Computed values

adatom of H on the Se face on free-standing monolayer WSSe (Janus 2H) by dielectric-dependent range-separated hybrid r²SCAN → charge state with the lowest formation energy at midgap EF 0.00 e, largest stable q (signed) 1 e, lower limit of the stable charge-state range -1 e
wurtzite CoO(0001) with 5.7 bridging OH per nm² (a model of native cobalt oxide), reaction O-H* + Mo(NMe2)4 → O-Mo(NMe2)3* + HNMe2 (Mo(NMe2)4 = tetrakis(dimethylamido)molybdenum), 1.40 nm² supercell, gas pressure 10 Pa by transition-state theory on r²SCAN+rVV10 (remark: not checked against measurements) → kB T² d ln k_des/dT for the gaseous product at 250 °C 0.70 eV, lg(A/s⁻¹), desorption of the gaseous product, T = 250 °C 18.5, log10 k in s⁻¹ for the product desorption step at 250 °C 11.8
SiO2 glass with six Si atoms per OH group (represented by Si36O75H6), reaction Si-OH + HCl → Si-Cl + H2O of one molecule with one Si-OH bond, at one 1.62 Å bond selected for a low transition-state energy, attacked Si coordinated by 4 O, leaving O by 1 H and 1 Si, Si–O–H angle 118° by PBE0-D3(BJ) on r²SCAN+rVV10 geometries (remark: not checked against measurements; the glass is a bond-switching model) → insertion energy of the intact molecule from the gas phase to a site beside the bond in the empty glass -0.54 eV
GaN in P63mc, Sb on N's site at the prismatic stacking fault on (11-20), with a shift of 1/2[1-101], charge 0 by r2SCAN (remark: not checked against measurements) → ΔE_seg (site adjacent to the fault plane, nearest position, negative = segregation favored) -1.001 eV